Crystal; Symmetry; System; Method; Remark; Formation enthalpy [eV]
MgScNO; No. 123; neutral oxygen vacancy, 32-atom cell, from the pure elements; rVV10; doubtful: it includes the strain energy of another functional's geometry; 6.88
Rh2AgSe4; No. 141; neutral silver-on-rhodium antisite defect, 28-atom cell, from the pure elements; PET-OMat-S (machine-learned potential); -; 1.46
La5Pd2Au; I4/mcm; neutral Au-on-La antisite (14-fold site), 32-atom cell, from the pure elements; HSE06; doubtful: it includes the strain energy of another functional's geometry; -1.07
CaYCu2Ge2; P-3m1; neutral Cu-on-Ge antisite, 24-atom cell, from the pure elements; r2SCAN; doubtful; 1.64
LaPdNiSb2; No. 129; neutral palladium vacancy, 30-atom cell, from the pure elements; r2SCAN; -; 1.05
ScNi2Si; P63/mmc; neutral Sc vacancy, 32-atom cell, from the pure elements; MACE-MPA-0 (machine-learned potential); -; 3.84
Ga4AlAs2Sb3; Cm; neutral Ga vacancy (next to 1 As and 3 Sb), 30-atom cell, from the pure elements; PET-MAD-S 1.6 (machine-learned potential); -; 2.61
Mg2CdZn4O7; No. 160; neutral oxygen vacancy (site 2 of 7), 42-atom cell, from the pure elements; LDA; doubtful: it includes the strain energy of another functional's geometry; 4.43
Ba4MnTaO8; No. 65; neutral oxygen vacancy (next to 1 Mn and 1 Ta), 28-atom cell, from the pure elements; PBEsol; -; 5.32
In2Ga3Al3Sb8; No. 1; neutral indium vacancy (site 1 of 2), 32-atom cell, from the pure elements; SCAN+rVV10; doubtful: it includes the strain energy of another functional's geometry; 2.45
Li3Tl2Br5; No. 12; neutral lithium vacancy (4-fold site), 30-atom cell, from the pure elements; r2SCAN; -; 4.06
BaSc2Pt2; I4/mmm; neutral Sc vacancy, 25-atom cell, from the pure elements; HSE06; doubtful: it includes the strain energy of another functional's geometry; 1.58